PBEsol0+SOC predicts that monoclinic AgPb2Br5 in #15 has a theoretical direct band gap of 3.108 eV.
MACE-MPA-0 (machine-learned potential) gives orthorhombic MnPd2PtO6 in #65 ((001) in-plane biaxial strain of +1.5%, no out-of-plane cell relaxation) a strain energy of 6.111 meV atom⁻¹ and a mean biaxial stress (tension positive) of 5.453 GPa.